Calculated properties

Within PET-OMat-S (machine-learned potential), Rb2GeBr2I2 (space group I4/mmm) is found to have a compression modulus of 13 GPa.